{"compound": "Cs4RbAu5", "space_group": "Cmcm", "method": "r2SCAN", "net moment [μB per atom]": 0.00}
{"compound": "La5SnSi2O", "space_group": "I4/mcm, #140", "method": "r2SCAN", "net moment [μB per atom]": 0.00}
{"compound": "Ag3ZnO2", "space_group": "Pmm2, #25", "method": "r2SCAN", "net moment [μB per atom]": 0.00}
{"compound": "Mn4CN", "space_group": "P-6m2, #187", "method": "r2SCAN", "net moment [μB per atom]": 0.00}
{"compound": "Nb2V5Cu3", "space_group": "P2/m, #10", "method": "r2SCAN", "net moment [μB per atom]": 0.00}
{"compound": "InGaO", "space_group": "P3m1, #156", "method": "r2SCAN", "net moment [μB per atom]": 0.00}
{"compound": "Ag5H2F12", "space_group": "P21/c", "method": "r2SCAN", "net moment [μB per atom]": 0.00}
{"compound": "Cu2Co3O4", "space_group": "P1", "method": "r2SCAN+U", "net moment [μB per atom]": 0.00}
{"compound": "Ca4MgO5", "space_group": "C2/m, #12", "method": "r2SCAN+U", "net moment [μB per atom]": 0.00}
{"compound": "Li5BiO", "space_group": "Cmcm, #63", "method": "r2SCAN", "net moment [μB per atom]": 0.00}
{"compound": "Mn2Co3Ga3", "space_group": "Fmmm", "method": "r2SCAN", "net moment [μB per atom]": 1.47}
{"compound": "CrF4 (chromium tetrafluoride)", "space_group": "C2/c, #15", "method": "r2SCAN+U+rVV10", "net moment [μB per atom]": 0.00}